Simulation summary

LDA predicts that sodium azide (NaN₃) (P4/mmm) has a calculated bandgap energy of 2.3 eV. PET-OMAD-S (machine-learned potential) predicts that chalcopyrite silver aluminum disulfide (I4̄2d) (-1% strain applied along the [001] axis) has a strain energy E_s of 0.221 meV per atom and a uniaxial stress (tension positive) of -0.347 GPa.